First-principles data

According to RPBE//rev-vdW-DF2, H$_{2}$O$_{2}$(ads) → 2 OH(ads) on Rh(111) with 6.0 preadsorbed Cl atoms per nm² (A = 1.01 nm²) (remark: the saddle has no imaginary mode on a rigid slab; the saddle is mainly another motion than the bond's breaking; the clean surface's value is doubtful) has an energy of the transition state less that on the clean surface, both relative to the gas of 0.11 eV.
At the RPBE//rev-vdW-DF2 level, the reaction Ru(cymene)(chd)* → Ru(chd)* + cymene* on Ru(10-15) precovered with 0.6 cymene per nm² (1.69 nm² cell, chd: 1,3-cyclohexadiene, cymene: p-cymene) (remark: the barrier may be far too high, as the path may not begin at the reactant's lowest pose; the search may have missed a lower arrangement of the layer; the clean surface was searched harder than the layer) shows an energy of the transition state less that on the clean surface, both relative to the gas of 1.31 eV.
According to optB88-vdW//rev-vdW-DF2, the reaction Ir(Me-amd)(CO)2* + O* → Ir(CH3NC(CH3)NCH2)(CO)2* + OH* on Ir(111) precovered with 7.4 O per nm² (1.61 nm² cell, Me-amd: N,N'-dimethylacetamidinate) (remark: the same calculation in rev-vdW-DF2 missed its lab check on clean surfaces' barriers; the clean surface's cell may differ in width) has an energy of the transition state less that on the clean surface, both relative to the gas of 1.50 eV.